Simulation summary

formula  symmetry  system  method  remark  result
rhombohedral MgYRh4Sb2  R-3m  -  HSEsol  -  electronic DOS in a window of about ±0.2 eV centered on the Fermi energy 0.394 states/eV per atom
ScTiIr  -  (001) slab, ca. 8 Å thick, in the ordered crystal's own setting, outermost Sc sites occupied by Zr  HSE06  -  electronic DOS in a window of about ±0.2 eV centered on the Fermi energy 0.643 states/eV per atom
orthorhombic TaPt5  Cmmm  -  r2SCAN  -  electronic DOS in a window of about ±0.2 eV centered on the Fermi energy 0.694 states/eV per atom
tetragonal Ag8P  I4/mmm  -  HSE12s  -  electronic DOS in a window of about ±0.2 eV centered on the Fermi energy 0.230 states/eV per atom
monoclinic TaNbGe4(100) surface  C2/m  thickness t = 8.5 Å  PBEsol  -  electronic DOS in a window of about ±0.2 eV centered on the Fermi energy 0.443 states/eV per atom
orthorhombic V3PN(110) surface  Cmcm  thickness t = 5.9 Å  r2SCAN  -  electronic DOS in a window of about ±0.2 eV centered on the Fermi energy 0.763 states/eV per atom
Mg3Ir2PdIn3  -  (10-10) slab, ca. 13 Å thick, in the ordered crystal's own setting, outermost In sites occupied by Hg  SOGGA  -  electronic DOS in a window of about ±0.2 eV centered on the Fermi energy 0.470 states/eV per atom
tetragonal Hf5RhSb2(101) surface  I4/mcm  thickness t = 7.3 Å  r2SCAN  -  electronic DOS in a window of about ±0.2 eV centered on the Fermi energy 0.877 states/eV per atom
AuSb2S2  P21/m  sheet, 1 layer  r2SCAN+rVV10  doubtful: the k-mesh, or the interpolation on it, may be too coarse  electronic DOS in a window of about ±0.2 eV centered on the Fermi energy 0.203 states/eV per atom
trigonal CoAg(11-20) surface  P3m1  thickness t = 4.0 Å  HSE06  doubtful: the cells may be in different spin or electronic states, so their differences needn't come from the stated change  electronic DOS in a window of about ±0.2 eV centered on the Fermi energy 0.248 states/eV per atom; spin polarization around the Fermi energy 4.12 %; largest atomic spin magnetic moment 2.295 μ_B
orthorhombic YPd6Zn5(010) surface  Cmmm  thickness t = 18.5 Å  HSE06  -  electronic DOS in a window of about ±0.2 eV centered on the Fermi energy 0.326 states/eV per atom
trigonal Fe7Co2(0001) surface  P-3m1  thickness t = 7.3 Å  PBEsol  -  electronic DOS in a window of about ±0.2 eV centered on the Fermi energy 1.097 states/eV per atom; spin polarization around the Fermi energy -37.21 %; largest atomic spin magnetic moment 2.814 μ_B